First-principles data

When ordered Na0.25Rb0.75H in No. 47 (-1% [010] uniaxial strain) is calculated with DFT (PBE), the longest Rb–neighbour distance in the first coordination sphere is 3.100 Å and the average lateral strain is 0.173 %.